Calculated properties

At the PBE level, trigonal CrMoN₂ (P3m1) (-1% uniaxial deformation along [11̄00]) shows a near-Fermi-level density of states (DOS, window half-width ≈ 0.4 eV) of 0.535 states/eV per atom, a total energy per atom referenced to zero strain of 1.176 meV atom⁻¹ and a uniaxial normal stress (compression negative) of -4.520 GPa.